Simulation summary

rev-vdW-DF2//r2SCAN+rVV10 gives the reaction O-H* + HfI4 → O-HfI3* + HI at a full inhibitor layer of trimethoxy(propyl)silane (bound by Si(nPr)(OMe)3 + H* → SiC5H13O2* + CH4O; 2.8 per nm²) on amorphous SiO2 with 4.1 OH per nm² (1.45 nm² cell) (remark: not checked against measurements; one patch of a glass that a learned potential made; the slab has a lower form) a transition-state energy (relative to the separated reactants) of 1.63 eV, an activation barrier (from the adsorbed state) of 2.09 eV, a shift of the transition-state energy by the inhibitor (inhibited less uninhibited surface, each at its best site) of 2.22 eV, a reaction energy (from the separated reactants to the adsorbed products) of 1.62 eV and a reaction energy (from the separated reactants to the separated products) of 0.94 eV.